DFT results

| formula | case | method | remark | result |
|---|---|---|---|---|
| bare Mo(110) | band of the symmetric Mo-C stretch of CH3 bonded to three Mo (mixed with the rock of CH3 bonded to three Mo; one mode per cell) at the reacting site after the step GaMe3 → GaMe2* + Me*, 1.1 nm² cell | GGA-PBEsol | not checked against measurements; the product may have lower forms | IIR per cell (E ⊥ surface) 0.0 km/mol |
| reaction GeH2(GeH3)-GeH3 + OH⁻ (Ge-Ge cleavage, aqueous, Ge cluster model) | no further explicit waters, etchant at 1 mol/L, associative path | ωB97M-V/SMD//B3LYP-D4 | this method missed its lab check; with so few waters the barrier may be far off; ωB97M-V's barriers for Ge and SiGe are far above those from measured etch rates | ΔG‡ at 25 °C (maximum rise in G from the reactants or any prior minimum) 72.3 kJ/mol; decadic logarithm of the Eyring–Polanyi rate per bond in s⁻¹ at 25 °C with etchant at 1 mol dm⁻³ 0.1; log10 of the dilute-limit bimolecular TST rate constant per bond in M⁻¹ s⁻¹ at 25 °C 0.1 |